Simulation summary

Crystal, Case, Theory, Result
an isolated pair of neutral K and Ge atoms, "lowest electronic state found, positive if the Ge end is positive", scalar-relativistic r2SCAN, μ(R = 1.8 Å) -6.46 D; μ(R = 2 Å) -6.67 D; μ(R = 2.2 Å) -6.01 D; μ(R = 2.4 Å) -7.21 D; μ(R = 2.6 Å) -8.02 D
gaseous LaCp2Me, -, PBE0-D3(BJ), "magnitude of the dipole moment 3.39 D; HOMO energy level -5.73 eV; calculated HOMO/LUMO gap, ΔEH-L 4.42 eV; ZPE 524.5 kJ mol⁻¹; standard molar entropy at 298 K 488 J/(mol K); harmonic ν̃ of the most intense IR band 786 cm^-1"
gaseous [LiCl]2, name: lithium chloride dimer, ωB97M-V without VV10//ωB97X-D3(BJ), magnitude of the dipole moment 0.04 D
gaseous Te(SiMe3), name: (trimethylsilyl)tellurium, ωB97M-V without VV10//ωB97X-D3(BJ), magnitude of the dipole moment 1.97 D
an isolated pair of neutral Si and Au atoms, "lowest electronic state found, positive if the Au end is positive", scalar-relativistic r2SCAN, μ(R = 2 Å) 0.55 D
gaseous WH(O)(SiH3O)Cl2, -, ωB97X-D3(BJ), permanent electric dipole moment (μ) 2.64 D
gaseous Zr(MeCp)(OH)3, -, PBE0-D3(BJ), "magnitude of the dipole moment 3.02 D; HOMO energy level -7.01 eV; calculated HOMO/LUMO gap, ΔEH-L 6.69 eV; ZPE 391.9 kJ mol⁻¹; standard molar entropy at 298 K 475 J/(mol K); harmonic ν̃ of the most intense IR band 371 cm^-1"
an isolated pair of neutral Nb and Tl atoms, "lowest electronic state found, positive if the Tl end is positive", scalar-relativistic r2SCAN, μ(R = 2.4 Å) -0.91 D; μ(R = 2.6 Å) -0.79 D
gaseous Zr(OiPr), name: isopropoxozirconium, ωB97M-V without VV10//ωB97X-D3(BJ), magnitude of the dipole moment 1.49 D
isolated Mn⁰–Se⁰ atom pair, "lowest electronic state found, positive if the Se end is positive", scalar-relativistic r2SCAN, μ(R = 0.25 Å) -1.00 D; μ(R = 0.3 Å) -0.21 D; μ(R = 0.35 Å) 0.83 D; μ(R = 0.4 Å) 1.43 D; μ(R = 0.45 Å) 1.65 D; μ(R = 0.5 Å) 2.77 D
gaseous RhH(SiH3)(acac)(CO), acac: acetylacetonate, ωB97X-D3(BJ), permanent electric dipole moment (μ) 2.94 D
gaseous ZrEt3, -, PBE0-D3(BJ), "magnitude of the dipole moment 0.37 D; HOMO energy level -4.56 eV; calculated HOMO/LUMO gap, ΔEH-L 3.27 eV; ZPE 491.8 kJ mol⁻¹; standard molar entropy at 298 K 492 J/(mol K); harmonic ν̃ of the most intense IR band 3020 cm^-1"
gaseous Rh(O)H2, name: dihydridooxorhodium, ωB97M-V without VV10//ωB97X-D3(BJ), magnitude of the dipole moment 2.95 D
gaseous TiHCl2, name: dichlorohydridotitanium, ωB97M-V without VV10//ωB97X-D3(BJ), magnitude of the dipole moment 0.29 D
gaseous Zn(CH3CH(CH3)O)(C2H5), -, ωB97X-D3(BJ), permanent electric dipole moment (μ) 1.41 D
gaseous Sn(tBu)(NMe2), name: (tert-butyl)(dimethylamido)tin, ωB97M-V without VV10//ωB97X-D3(BJ), magnitude of the dipole moment 0.66 D
gaseous Co(CH3O)Cp, -, ωB97X-D3(BJ), permanent electric dipole moment (μ) 1.28 D
gaseous Ti(MeCp)Me3, -, PBE0-D3(BJ), "magnitude of the dipole moment 1.42 D; HOMO energy level -7.01 eV; calculated HOMO/LUMO gap, ΔEH-L 5.80 eV; ZPE 566.0 kJ mol⁻¹; standard molar entropy at 298 K 489 J/(mol K); harmonic ν̃ of the most intense IR band 832 cm^-1"
an isolated pair of neutral Cr and Ge atoms, "lowest electronic state found, positive if the Ge end is positive", scalar-relativistic r2SCAN, μ(R = 2 Å) -2.63 D; μ(R = 2.2 Å) -2.68 D
isolated Al⁰–Hf⁰ atom pair, "lowest electronic state found, positive if the Hf end is positive", scalar-relativistic r2SCAN, μ(R = 1.2 Å) 2.92 D; μ(R = 1.3 Å) 1.82 D; μ(R = 1.4 Å) 1.86 D; μ(R = 1.5 Å) 1.87 D; μ(R = 1.6 Å) 1.85 D; μ(R = 1.8 Å) 1.86 D
isolated O⁰–Na⁰ atom pair, "lowest electronic state found, positive if the Na end is positive", scalar-relativistic r2SCAN, μ(R = 0.7 Å) -0.98 D; μ(R = 0.8 Å) -1.15 D; μ(R = 0.9 Å) -1.29 D; μ(R = 1 Å) -1.12 D; μ(R = 1.1 Å) 1.60 D; μ(R = 1.2 Å) 4.92 D
gaseous YMe2, name: dimethylyttrium, ωB97M-V without VV10//ωB97X-D3(BJ), magnitude of the dipole moment 2.12 D
gaseous CoHCl2, name: dichlorohydridocobalt, ωB97M-V without VV10//ωB97X-D3(BJ), magnitude of the dipole moment 0.08 D
gaseous Si(CH3)3(CH2SiH2CH2SiH2Cl), -, ωB97X-D3(BJ), permanent electric dipole moment (μ) 0.96 D
gaseous Al(C12H28NSi2)2(Me) (C12H28NSi2 has SMILES CC(C)(C)C(=C[Si](C)(C)C)[N-][Si](C)(C)C), "from the crystal with space group P21/c, 4 formula units per primitive cell", rev-vdW-DF2, net dipole moment 3.17 D; ⟨Al–N⟩ 1.928 Å; ⟨Al–C⟩ 2.138 Å
isolated Kr⁰–Mo⁰ atom pair, "lowest electronic state found, positive if the Mo end is positive", scalar-relativistic r2SCAN, μ(R = 1.3 Å) -0.17 D; μ(R = 1.4 Å) 0.30 D; μ(R = 1.5 Å) 0.23 D; μ(R = 1.6 Å) 0.08 D; μ(R = 1.8 Å) -0.35 D; μ(R = 2 Å) -0.85 D
gaseous AsH2(SiH3), -, PBE0-D3(BJ), "magnitude of the dipole moment 0.30 D; HOMO energy level -7.60 eV; calculated HOMO/LUMO gap, ΔEH-L 7.17 eV; ZPE 105.2 kJ mol⁻¹; standard molar entropy at 298 K 294 J/(mol K); harmonic ν̃ of the most intense IR band 884 cm^-1"
isolated Ca⁰–Rb⁰ atom pair, "lowest electronic state found, positive if the Rb end is positive", scalar-relativistic r2SCAN, μ(R = 0.25 Å) 3.89 D; μ(R = 0.3 Å) 2.83 D; μ(R = 0.35 Å) 1.97 D; μ(R = 0.4 Å) 0.63 D; μ(R = 0.45 Å) 0.53 D; μ(R = 0.5 Å) 0.75 D
gaseous Ge(OEt)2, name: diethoxogermanium, ωB97M-V without VV10//ωB97X-D3(BJ), magnitude of the dipole moment 1.53 D
isolated Na⁰–P⁰ atom pair, "lowest electronic state found, positive if the P end is positive", scalar-relativistic r2SCAN, μ(R = 0.8 Å) -4.59 D; μ(R = 0.9 Å) -4.95 D; μ(R = 1 Å) -5.17 D; μ(R = 1.1 Å) -5.28 D; μ(R = 1.2 Å) -5.32 D; μ(R = 1.3 Å) -5.31 D
gaseous Ru(Me-amd)2(CO), "name: carbonylbis(N,N'-dimethylacetamidinato)ruthenium", ωB97M-V without VV10//ωB97X-D3(BJ), magnitude of the dipole moment 2.51 D
gaseous CO2, -, ωB97X-D3(BJ), permanent electric dipole moment (μ) 0.00 D